Computed values

C2H6(ads) → 2 CH3(ads) on Rh(100) was studied in r2SCAN+rVV10//rev-vdW-DF2 (remark: the same calculation in rev-vdW-DF2 missed its lab check), where its activation barrier from the adsorbed reactant equals 1.63 eV and its energy of the transition state relative to the gas-phase reactant equals 1.21 eV.
gaseous NiCp(OH) (name: (cyclopentadienyl)(hydroxo)nickel) was studied in G0W0@ωB97X-D3(BJ)//ωB97X-D3(BJ) (remark: not checked against measurements), where its binding energy of occupied level 13 (counted from the highest, with levels of like energy grouped) equals 13.5 eV, its binding energy of occupied level 14 (counted from the highest, with levels of like energy grouped) equals 13.9 eV, its binding energy of occupied level 15 (counted from the highest, with levels of like energy grouped) equals 14.1 eV, its binding energy of occupied level 16 (counted from the highest, with levels of like energy grouped) equals 14.2 eV, its binding energy of occupied level 17 (counted from the highest, with levels of like energy grouped) equals 15.7 eV and its binding energy of occupied level 18 (counted from the highest, with levels of like energy grouped) equals 15.9 eV.
Within r2SCAN ΔSCF on HSE06 geometries, an O atom (bonded to 2 Si at 1.62 to 1.63 Å with an angle of 139°; 2.9 Å from the defect's centre; 0.7 Å into the amorphous SiO2 from the Si/SiO2 interface at the channel's upper face) at a Si dangling bond (backed by two Si and one O) with added SH (charge 0; at the Si/SiO2 interface at the channel's upper face) in a stack of film of HfO2 on SiO2-covered Si(001) (remark: atoms' shifts narrowly missed their lab check; one small model of the interface) is found to have a core-level O 1s binding-energy shift (relative to the same atom without the defect) of 0.08 eV.
Within HSE06, a gallium dangling bond back-bonded to three N atoms with an F atom added, near the interface of HfO2 on GaN(0001) (0.7 Å into the GaN from interface 1, the Ga face, (0001), of GaN against HfO2) (remark: one site in one model; the site was built around H, so may be tight; a lower structure may be missing; the passivant also bonds to other atoms; not checked against measurements) is found to have a passivation reaction energy (negative if exothermic) exchanging atoms with F2 molecules (Fermi level at mid-gap of GaN) of -3.72 eV and a passivation reaction energy (negative if exothermic) from HF, releasing 1/2 H2 (Fermi level at mid-gap of GaN) of -0.81 eV.
Within rev-vdW-DF2, CH2C(C)C(C)CH2* → 2 CH2CC* on Al/Ru-terminated RuAl(110) (remark: this method missed its lab check) is found to have an activation barrier from the adsorbed reactant of 1.01 eV.
Within r2SCAN, a-In-Zn-O (In:Zn = 5:1) containing an O_i defect (charge -2, as an oxide ion, with O bonded to In at 2.12 Å, In at 2.15 Å, In at 2.21 Å, Zn at 2.46 Å, In at 2.48 Å) (remark: a learned potential made the glass) is found to have a highest harmonic wavenumber of the defect's atoms, with the host held of 514 cm-1 and a Bader charge of that O of -1.29 e.
gaseous Ir(C5Me5)(cod) (name: (1,5-cyclooctadiene)(pentamethylcyclopentadienyl)iridium) was studied in binary-encounter-Bethe (BEB) theory on G0W0 levels//ωB97X-D3(BJ) (remark: not checked against measurements), where its total electron-impact ionization cross section at 50 eV equals 56.7 Å², its total electron-impact ionization cross section at 70 eV equals 58.9 Å², its total electron-impact ionization cross section at 100 eV equals 56.5 Å², its total electron-impact ionization cross section at 200 eV equals 44.1 Å², its total electron-impact ionization cross section at 500 eV equals 25.5 Å² and its total electron-impact ionization cross section at 1000 eV equals 15.4 Å².
Within r2SCAN, an O atom (bonded to 1 Ga and 2 Zn; 3.80 Å from the defect) at an O vacancy holding two H (charge +2; as one H on metal and a hydroxyl; the missing O was bonded to 2 In and 1 Ga; nearest metals In at 2.0 Å, In at 2.1 Å, Ga at 2.8 Å, Ga at 3.0 Å and Ga at 3.4 Å) in amorphous In-Ga-Zn oxide (In:Ga:Zn = 3:2:1) (remark: such values missed their lab check; a learned potential made the glass) is found to have a quadrupole coupling C_Q of ¹⁷O of 5.45 MHz and a field-gradient asymmetry η of 0.57.
The Ge_Al–Ge_Al complex in 2H-AlN (charge +1, spin 1/2, about Cs symmetry, nucleus: N with 2 Ge at 1.82 to 2.20 Å and 2 Al at 1.87 Å, 2.2 Å from the atom with the most spin) was studied in HSE06 (remark: this charge is never the stable one), where its isotropic ¹⁴N hyperfine coupling a equals 118 MHz, its axial ¹⁴N hyperfine coupling b (A∥ = a + 2b) equals 9.79 MHz, its quadrupole coupling eQVzz/h of ¹⁴N equals 1.54 MHz, its field-gradient asymmetry η equals 0.75, its net spin on the atom (in its Voronoi cell) equals 0.226 electrons and its net s spin on the atom (in its PAW sphere) equals 0.038 electrons.
Within rev-vdW-DF2, an ordered monolayer of the amine C10H6F17N (R-NH2 → RNH2*, R = 1H,1H,2H,2H-perfluorodecyl) on bare monoclinic ZrO2(001) (3.73 molecules per nm², 1 per cell) (remark: this kind of calculation missed its lab check) is found to have a monolayer thickness (from the uncoated surface's top atom to the molecules', not counting H) of 14.3 Å.
An O atom (bonded to 1 Ga and 2 Zn; 3.37 Å from the defect) at an O vacancy (charge +2; the missing O was bonded to 1 Ga and 2 Zn; nearest metals Zn at 2.2 Å, Zn at 2.3 Å, Ga at 2.7 Å, Ga at 3.1 Å and Zn at 3.3 Å) in amorphous Ga-Zn oxide (Ga:Zn = 1:5) was studied in LAK on r2SCAN geometries (remark: such values missed their lab check; a learned potential made the glass; includes a lasting rearrangement of the glass), where its quadrupole coupling C_Q of ¹⁷O equals 4.64 MHz.
the splitting of surface-bound NiCl2 into surface-bound NiCl and Cl on the Al/Ni-terminated (110) face of NiAl already carrying 5.3 C2H5 adsorbates per square nanometer (0.94 nm² cell) was studied in RPBE//rev-vdW-DF2 (remark: the layer rearranges into a lower form than its reference; the layer has a lower arrangement that the search missed; the saddle has no imaginary mode on a rigid slab; counts from the reactant's rearranged layer; the top may be too high, as its layer is in a higher form than the reactant's), where its activation barrier from the adsorbed reactant equals 0.31 eV.
defect complex of an oxygen vacancy and an added nitrogen atom near the a-Hf0.5Zr0.5O2/a-SiO2 heterointerface (1.2 Å into the amorphous Hf0.5Zr0.5O2 from interface 1) was studied in HISS (remark: one site in one model; a nearby site is lower; a lower state of another sort isn't counted; a lower structure may be missing; not checked against measurements), where its passivation reaction energy (negative if exothermic) exchanging atoms with N2 molecules (Fermi level at mid-gap of amorphous Hf0.5Zr0.5O2) equals 1.18 eV and its passivation reaction energy (negative if exothermic) from NH3, releasing 3/2 H2 (Fermi level at mid-gap of amorphous Hf0.5Zr0.5O2) equals 2.40 eV.
Within r2SCAN on HSE06 geometries, the N_O–Sc_Hf complex in monoclinic HfO2 (charge -1, spin 1/2, on the O site with 4 Hf at a mean 2.20 Å, about C1 symmetry, nucleus: O with 2 Hf at 2.04 to 2.10 Å and 1 Sc at 2.07 Å, 2.63 Å from the atom with the most spin, mean of 2 alike) (remark: this charge is never the stable one) is found to have a net spin on the atom (in its Voronoi cell) of 0.039 electrons.
the reaction SiH2N(CH3)2* → N(CH3)2* + SiH2* on Mo/Si-terminated tetragonal MoSi2(110) was studied in rev-vdW-DF2 (remark: not checked against measurements), where its reaction energy (each species adsorbed separately) equals 0.01 eV.
a P vacancy with added F near the interface of pseudomorphic In0.5Ga0.5As on InP(001) (2.3 Å into the InP from interface 1) was studied in HSE06 (remark: one site in one model), where its net spin moment (charge state +2) equals 0.00 μB, its length of the F atom's shortest bond, to In (charge state +2) equals 2.242 Å and its intrinsic atomic orbital (IAO) charge of the F atom (charge state +2) equals -0.56 e.